Simulation summary

formula  system  theory  remark  result
isolated slab with 6 metal-atom layers built from bulk ferroelectric Pca21 ZrO2 in the (001) orientation  polar c axis, OH⁻ groups added to the positive face and H⁺ ions to the negative face, 1 of each per 27 Å² surface cell  r2SCAN on r2SCAN+rVV10 geometries  not checked against measurements; rough, as the bare film leaves this phase  reaction energy relative to the bare film per pair of charges added to the surfaces, with uptake of H2O (negative if favorable) -1.198 eV
a free-standing (011) film of 8 cation layers cut from polar orthorhombic (Pca21) HfO2  polar axis c, with 3 × (O added as a peroxide) on each face per 37 Å² cell  PBEsol on r2SCAN+rVV10 geometries  not checked against measurements; includes the effect of the field from its faces' net charge; rough, as the bare film leaves this phase  surface peroxide formation energy E_f per extra O atom (bare slab reference, O2 reservoir, negative if favorable) 0.646 eV